ZnCd2HgS3Se [Pm] was studied in r2SCAN0, where its energy of mixing from Cd3HgS3Se and Zn3HgS3Se in the Amm2 structure equals 16.06 meV/atom.